Task: estimate the r2SCAN+rVV10 result for a rearranged form of bare monoclinic HfO2(001), after replacing 2.8 O per nm² by 2 Br each (1.05 nm² cell) (remark: a rebuilt layer, which a real surface needn't reach).
Answer: average Bader charge on added Br atoms coordinated to 2 Hf -0.64 e and mean Br-Hf bond length for added Br bonded to 2 Hf 2.739 Å